{"formula": "a-Zr₀.₆Ca₀.₄O₀.₉₇N₀.₄₂/4H-SiC interface", "xc": "dielectric-dependent PBE0", "remark": "a learned potential made the glass", "theoretical insulator band gap [eV]": 4.14}
{"formula": "amorphous CaZrO3 on 4H-SiC", "xc": "dielectric-dependent PBE0", "remark": "a learned potential made the glass", "theoretical insulator band gap [eV]": 5.85}
{"formula": "a-AlO₀.₆N₀.₆/4H-SiC interface", "xc": "dielectric-dependent PBE0", "remark": "a learned potential made the glass", "theoretical insulator band gap [eV]": 4.70}
{"formula": "a-AlYO₃/4H-SiC interface", "xc": "dielectric-dependent PBE0", "remark": "a learned potential made the glass", "theoretical insulator band gap [eV]": 6.42}